Computed values

Task: estimate the RPBE ΔSCF on r2SCAN+rVV10 geometries result for a Co atom (bonded to 3 C and N, and to Si of the surface) of intact adsorbed Co(CO)3(NO) on (111)-oriented CoSi2 with a bare surface ending in the atomic planes Si, Co, Si (adsorbate coverage of 0.91 per nm²) (remark: not checked against measurements; at best metastable, as a reacted form is lower; less sure for a transition metal in a compound).
Answer: work-function-corrected Co 2p3/2 binding-energy shift (φ of the adsorbate-free surface added) relative to Co coordinated by N and 3 C in the free Co(CO)3(NO) molecule -2.67 eV

Q: What does PBEsol ΔSCF on r2SCAN+rVV10 geometries give for a surface Co atom (bonded to 9 Co, and to O of the adsorbate; 0.1 Å above the adsorbate-free surface's top heavy atom; one of 5 alike) beside the adsorbed product of the step MoO2Cl2 → MoOCl2* + O* on clean Co(0001) (adsorbate coverage of 1.19 per nm²) (remark: its lab check passed, but had no case like this; the product may have lower forms; about the mean of a spin-split line)?
A: The Co 2p3/2 BE shift from the substrate signal is 0.02 eV.